DFT results

According to LAK, D019 Ti3In in P63/mmc has a V/N of 18.8 Å³ per atom.